Task: estimate the r2SCAN+U result for CoAl3O6 (R32, #155).
Answer: shear modulus 167 GPa and Young's modulus 413 GPa

Q: What does r2SCAN+rVV10 give for Cu2ZnAs2 (R-3m, #166)?
A: The density is 6.40 g/cm³, the energy above competing phases is 57 meV/atom, the cohesive energy is 3.28 eV/atom and the states at Fermi level is 0.28 per eV per atom.